{"formula": "clean (010) face of orthorhombic NiSi (Pnma, shortest axis b)", "case": "surface Ni atom (bonded to 4 Si, and to Cl of the adsorbate; 0.2 Å above the adsorbate-free surface's top heavy atom) beside intact adsorbed TaCl5, coverage 0.89 per nm²", "xc": "RPBE ΔSCF on r2SCAN+rVV10 geometries", "remark": "its lab check passed, but had no case like this; the thin slab distorts; the surface is metastable, as it has a lower form; at best metastable, as a reacted form is lower", "Ni 2p3/2 core-level shift with respect to the substrate line [eV]": -0.80}